Computed values

We ran r2SCAN meta-GGA on Cs2NbO3F (I4mm) and found that its lowest optical phonon at the zone centre (negative if imaginary) is -175.2 cm⁻¹, its mean electronic relative permittivity is 3.758, its long-wavelength refractive index (mean over directions) is 1.939 and its birefringence (extraordinary less ordinary index) is -0.268.

We ran r2SCAN meta-GGA on MgCdZn2S4 (I-42m) (-0.75% uniaxial strain along [110]) and found that its energy relative to the unstrained cell is 0.284 meV/atom and its uniaxial stress, positive in tension is -0.562 GPa.

When RbK4CuO2S (P4/mmm) is calculated with MACE-MPA-0 (machine-learned potential), the volume is 27.9 Å³/atom.

We ran PET-OMAD-S (machine-learned potential) on Cd3ZnSTe3 (R3m) and found that its shear modulus (Hill average) is 16.55 GPa, its Young's modulus (Hill average) is 44.26 GPa, its elastic constant C11 is 71.39 GPa, its elastic constant C12 is 32.98 GPa, its elastic constant C13 is 29.95 GPa and its elastic constant C33 is 80.13 GPa.

We ran r2SCAN meta-GGA on Pd2PtSn (P4/mmm) (-4.5% biaxial strain in the (001) plane) and found that its strain normal to the (001) plane is 5.281 %.

When Fe8Ga (I4/mmm) is calculated with PBEsol+DMFT, the largest lasting moment of a d shell in the paramagnet is 2.052 μB and the largest instantaneous moment of a d shell is 2.488 μB.

We ran DFT (PBEsol) on Cd3ZnSe3Te (Cm) and found that its formation energy is -0.52 eV/atom.

When ScAuCo4 (F-43m) is calculated with r²SCAN-L (remark: doubtful: it includes the strain energy of another functional's geometry), the formation energy is -0.19 eV/atom.

When PtPdNi4 (F-43m) is calculated with WC, the net magnetic moment is 0.52 μB/atom.

When Si3Ge3N8 (R-3m) is calculated with r2SCAN meta-GGA (remark: without LO-TO splitting), the highest zone-center phonon frequency is 906 cm-1.

When half-Heusler lithium zinc arsenide (at 3 GPa) is calculated with DFT-LDA, the volume is 15.6 Å³/atom.

We ran r2SCAN meta-GGA on BaCa2Bi2 (P-3m1) (remark: doubtful: the cell and its end members may not have kept one structure) and found that its energy of mixing from Ba3Bi2 and Ca3Bi2 in the P-3m1 structure is -68.34 meV/atom.

When LiHfPdAl (F-43m) is calculated with DFT (PBEsol), the elastic constant C44 is 104.1 GPa, the Poisson's ratio (Hill average) is 0.255, the longitudinal speed of sound in a polycrystal is 5.152 km/s, the transverse speed of sound in a polycrystal is 2.955 km/s and the elastic Debye temperature is 392.6 K.

When Cs2TeCl4I2 (I4/mmm) (at 1.5 GPa) is calculated with HSE06 hybrid DFT, the calculated band gap is 2.11 eV.

We ran PET-MAD-S 1.6 (machine-learned potential) on Ag5BiF8 (C2/m) and found that its lowest optical phonon at the zone centre (negative if imaginary) is -48.83 cm⁻¹.

We ran SevenNet-l3i5 (machine-learned potential) on Zr6CoIn2 (P-62m) and found that its formation energy is -0.30 eV/atom.

When YZrPd2 (Amm2) is calculated with HSE06 hybrid DFT, the density of states within about 0.2 eV of the Fermi level is 0.517 states/eV per atom and the mean Fermi velocity is 4.525 10⁵ m/s.

We ran DFT (PBEsol) on CaPbTe2 (R-3m) and found that its elastic constant C13 is 33.05 GPa, its elastic constant C33 is 64.39 GPa, its elastic constant C44 is 37.02 GPa, its Poisson's ratio (Hill average) is 0.263, its longitudinal speed of sound in a polycrystal is 3.403 km/s and its transverse speed of sound in a polycrystal is 1.931 km/s.

When Zr2Nb2CN (P2/m) is calculated with PBEsol+DMFT, the largest lasting moment of a d shell in the paramagnet is 0.068 μB, the largest instantaneous moment of a d shell is 1.691 μB and the mass enhancement of the quasiparticles is 1.054.

We ran DFT (PBEsol) on AlGeO3 (P-31m) and found that its bulk modulus is 136 GPa.

We ran r2SCAN meta-GGA on BeCu2SiS4 (I-42m) (+3% biaxial strain in the (100) plane, other dimensions held) and found that its static dielectric constant is 9.0.

When In2AlBP4 (Amm2) is calculated with HSE06 hybrid DFT, the volume is 20.4 Å³/atom.

We ran HSE06 hybrid DFT on Li5PS (P4/mmm) and found that its calculated band gap is 2.12 eV.

We ran r²SCAN+rVV10 on CaGeCl4 (C2/m) and found that its calculated band gap is 3.20 eV.